Computed values

| Compound | Case | Functional | Remark | Charge state stable throughout the band gap of amorphous In₂O₃ [e] |
|---|---|---|---|---|
| H_i point defect near the interface of a-HfO₂ on a-In₂O₃ | 1.7 Å inside a-In₂O₃ from interface 2, coordinated by 1 O (q = +1) or 2 In (q = -1) | DFT (r2SCAN) | one site in one model; shallow levels aren't counted | 1 |